DFT results

Calculations on an O atom (neighbours Zn at 1.84 Å (which has 3 O), Ga at 1.85 Å (4 O), Zn at 1.89 Å (3 O); 2.8 Å from the defect) at an O vacancy (charge +2; the missing O was bonded to 1 In and 3 Zn; nearest metals In at 2.2 Å, Zn at 2.3 Å, Zn at 2.4 Å, Zn at 2.5 Å and Ga at 3.6 Å) in amorphous InGaZnO4 with a low mass density of 5.24 g cm⁻³ with HSE06 on r2SCAN geometries (remark: such values missed their lab check; a learned potential made the glass; includes a lasting rearrangement of the glass) yield a ¹⁷O NMR quadrupolar coupling parameter C_Q of 5.31 MHz and an asymmetry parameter of the nuclear quadrupole interaction of 0.47.